When RhAl (CsCl prototype), Σ3 (111)[1-10] symmetric tilt grain boundary, S on Rh site (substituting on the most open Rh site, one solute atom per 0.61 nm²) is calculated with r²SCAN (remark: not checked against measurements; the solute relaxes over 1 Å off that site), the segregation energy relative to a substitutional site in bulk RhAl (negative = favorable segregation) is -1.67 eV. We ran GGA-PBEsol on Si on the Rh site at the coincidence interface between RhAl(110) and O-terminated α-quartz SiO2(0001) (one solute atom per 1.25 nm², matched at 10:6 surface cells, rotated by 0°, SiO2 strained by 0.9% and -1.1%) (remark: not checked against measurements; an idealized interface, with no sites tried inside the SiO2; the partner has distorted) and found that its lowest segregation energy, referenced to a substitutional site in bulk RhAl (negative values favour segregation) is -6.19 eV.